First-principles data

We ran DFT-r2SCAN on Sc₂NiPd₅ (space group No. 55) and found that its product of resistivity and electron mean free path along the least favourable axis is 17.5 ×10⁻¹⁶ Ω m² and its spin polarization of the current is 15 %.

When Ca₂LaSi₆ (space group No. 191) is calculated with DFT-r2SCAN, the product of resistivity and electron mean free path along the least favourable axis is 27.5 ×10⁻¹⁶ Ω m².

We ran DFT-r2SCAN on CaLaCuAl₇ (space group No. 99) and found that its product of resistivity and electron mean free path along the least favourable axis is 69.2 ×10⁻¹⁶ Ω m².

We ran DFT-r2SCAN on Nb₇Au (space group No. 123) and found that its product of resistivity and electron mean free path along the least favourable axis is 9.77 ×10⁻¹⁶ Ω m².

We ran DFT-r2SCAN on Ca₂Pt₄Zn₅ (space group No. 69) and found that its product of resistivity and electron mean free path along the least favourable axis is 62.0 ×10⁻¹⁶ Ω m².

We ran DFT-r2SCAN on SrYSn₆ (space group No. 123) and found that its product of resistivity and electron mean free path along the least favourable axis is 13.4 ×10⁻¹⁶ Ω m².

When HfNb2Te2 (space group I4/mmm) is calculated with r²SCAN+rVV10, the product of resistivity and electron mean free path along the least favourable axis is 67.2 ×10⁻¹⁶ Ω m².

We ran DFT-r2SCAN on Fe₃Rh₂Pd (space group No. 123) and found that its product of resistivity and electron mean free path along the least favourable axis is 14.1 ×10⁻¹⁶ Ω m² and its spin polarization of the current is 62 %.

When Ni₆GaAl₅ (space group No. 65) is calculated with DFT-r2SCAN, the product of resistivity and electron mean free path along the least favourable axis is 8.20 ×10⁻¹⁶ Ω m².

When Y₃Sc₄Pd₄ (space group No. 71) is calculated with DFT-r2SCAN, the product of resistivity and electron mean free path along the least favourable axis is 53.7 ×10⁻¹⁶ Ω m².

When Hf₃ZrC₂Se₂ (space group No. 156) is calculated with DFT-r2SCAN, the product of resistivity and electron mean free path along the least favourable axis is 57.4 ×10⁻¹⁶ Ω m².

We ran DFT-r2SCAN on Gd₄Ni₂Zn₃ (space group No. 10) and found that its product of resistivity and electron mean free path along the least favourable axis is 30.9 ×10⁻¹⁶ Ω m².

When Y₂FeIn (space group No. 123) is calculated with DFT-r2SCAN, the product of resistivity and electron mean free path along the least favourable axis is 31.2 ×10⁻¹⁶ Ω m² and the spin polarization of the current is 42 %.

When Ni₄GeP (space group No. 62) is calculated with DFT-r2SCAN, the product of resistivity and electron mean free path along the least favourable axis is 24.1 ×10⁻¹⁶ Ω m².

When CaYIn (space group No. 194) is calculated with DFT-r2SCAN, the product of resistivity and electron mean free path along the least favourable axis is 96.8 ×10⁻¹⁶ Ω m².

When Ag₅Zn₂Ga₅ (space group No. 12) is calculated with DFT-r2SCAN, the product of resistivity and electron mean free path along the least favourable axis is 19.7 ×10⁻¹⁶ Ω m².

We ran DFT-r2SCAN on La₂RhPd₃Sn₂ (space group No. 156) and found that its product of resistivity and electron mean free path along the least favourable axis is 27.6 ×10⁻¹⁶ Ω m².

We ran DFT-r2SCAN on NbV₂Sb (space group No. 40) and found that its product of resistivity and electron mean free path along the least favourable axis is 42.6 ×10⁻¹⁶ Ω m².

When MgCrON (space group No. 123) is calculated with DFT-r2SCAN, the product of resistivity and electron mean free path along the least favourable axis is 273 ×10⁻¹⁶ Ω m².

When V₂GaAl₂ (space group No. 15) is calculated with DFT-r2SCAN, the product of resistivity and electron mean free path along the least favourable axis is 44.8 ×10⁻¹⁶ Ω m².

When BaScBi₃ (space group No. 57) is calculated with r²SCAN+rVV10, the product of resistivity and electron mean free path along the least favourable axis is 780 ×10⁻¹⁶ Ω m².

We ran DFT-r2SCAN on YCo₂RuC (space group No. 123) and found that its product of resistivity and electron mean free path along the least favourable axis is 25.6 ×10⁻¹⁶ Ω m².

We ran DFT-r2SCAN on V8Ga2Al (space group C2/m) and found that its product of resistivity and electron mean free path along the least favourable axis is 62.8 ×10⁻¹⁶ Ω m².

We ran DFT-r2SCAN on UFe₃B₂ (space group No. 191) and found that its product of resistivity and electron mean free path along the least favourable axis is 17.1 ×10⁻¹⁶ Ω m² and its spin polarization of the current is 29 %.